First-principles data

β-indium(II) selenide, Pt replacing In by the study of a defect (r2SCAN+rVV10, against HSE06's band edges) -> defect's formation energy in mid-gap, under the growth that favours it 2.36 eV
mercury phosphide (HgP) [No. 12] by r2SCAN, at 300 K -> density-of-states mass of the electrons 0.51 mₑ, density-of-states mass of the holes 1.71 mₑ
Bi4Sb3Te [Pm] by RPBE (remark: on (100)) -> double layer's capacitance in RPBE 17.0 μF/cm², potential of zero charge in RPBE -0.85 V
intermetallic TiFePt₂ [No. 123] by r²SCAN -> volume 14.4 Å³ per atom
palladium silicide (PdSi₆₄) [No. 215] by r²SCAN -> energy of formation 0.01 eV per atom
Cu₄SbP₁₀(101̄1) [No. 160] by RPBE (remark: on the CuP3 side of (10−11), next to P) -> barrier to splitting gaseous H2 in RPBE 1.134 eV, transition-state energy for splitting H2 in RPBE 1.13 eV, energy of H2's fragments side by side in RPBE 0.20 eV
ordered Ga₀.₂₅Al₀.₇₅Sb [No. 215] by r2SCAN+rVV10 -> energy of formation -0.22 eV per atom
intermetallic YAl [No. 63] by GGA-PBEsol -> volume 23.9 Å³ per atom